formula	space group	system	theory	remark	heat of formation [eV atom⁻¹]
ThRu2Ge2	I4/mmm	-	DFT (r2SCAN)	-	-0.74
Tl2HfI5Cl	I4mm	-	r2SCAN+rVV10	-	-1.04
SnTeS4	P2/m	-	r2SCAN+rVV10	-	-0.20
(V0.375Ga0.625)2O3	C2/c	random substitutional alloy	r2SCAN+U	-	-2.27
In1.25Al0.75O3	R-3c	random alloy	DFT (r2SCAN)	-	-2.29
CeP2O6F2	P-3m1	-	r2SCAN+rVV10	-	-2.92
V0.5Mn0.5O2	P4_2/mnm	random substitutional alloy	r2SCAN+U	-	-2.16
Zr5BN4	I4/m	-	DFT (r2SCAN)	-	-1.72
stannite copper manganese tin selenide	I-42m	-	DFT (r2SCAN)	-	-0.49
Sn0.5Ge0.5O2	P42/mnm	random alloy	DFT (r2SCAN)	-	-1.80
Sr2FePtO6	P2_1/c	-	DFT (r2SCAN)	-	-1.97
Ba3SrRu2O9	C2/c	-	DFT (r2SCAN)	-	-2.32
BaAgBi0.733P0.267	P63/mmc	random alloy	r2SCAN+rVV10	-	-0.80
CaVCrO4	P21/c	random alloy	r2SCAN+U	-	-2.76
Y3.75Zr1.25Ge3	P6_3/mcm	random substitutional alloy	DFT (r2SCAN)	-	-0.85
Ba2BiInO6	Fm-3m	-	DFT (r2SCAN)	-	-2.14
CrTiV2O10	P-4m2	-	r2SCAN+rVV10	-	-2.38
Ta1.5Mo1.5B2	P4/mbm	random alloy	DFT (r2SCAN)	-	-0.60
CuAl(Te0.25Se0.75)2	I-42d	random substitutional alloy	r2SCAN+rVV10	-	-0.64
Sc5SiSe4	I4/m	-	DFT (r2SCAN)	-	-1.67
BiSb3Te3	R-3m	random substitutional alloy	r2SCAN+rVV10	-	-0.11
pyroxene CaZnGe2O6	-	-	DFT (r2SCAN)	-	-2.15
Mn2TiV3(PO4)6	R3	-	DFT (r2SCAN)	-	-2.53
Sn0.738S0.262O2	P4_2/mnm	random substitutional alloy	DFT (r2SCAN)	The cell didn't keep the structure that is given, since its atoms lie 0.29 Å (rms) from their sites, so its values are those of a distorted form; Its mixing energy is beyond any such alloy's, so the calculation probably failed	-1.49
Ca2PtGa	R3m	-	r2SCAN+rVV10	-	-0.72
Chevrel phase CaMo6S8	-	-	DFT (r2SCAN)	-	-1.03
Cu2BeSnS4	I-42m	-	DFT (r2SCAN)	-	-0.61
Ba3V1.3Nb0.7O8	R-3m	random substitutional alloy	DFT (r2SCAN)	-	-3.15
Cd0.75Sn0.25S	P6_3mc	random substitutional alloy	r2SCAN+rVV10	The cell didn't keep the structure that is given, since its atoms moved up to 2.0 Å from their sites and it was strained by 5%, so its values are those of a distorted form	-0.64
Y0.375Ca0.625TiO3	Pnma	random substitutional alloy	r2SCAN+U	-	-3.51
VMo0.25P0.75O5	P4/n	random substitutional alloy	r2SCAN+U+rVV10	-	-2.29
Bi2S2.688Se0.312	Pnma	random alloy	r2SCAN+rVV10	-	-0.45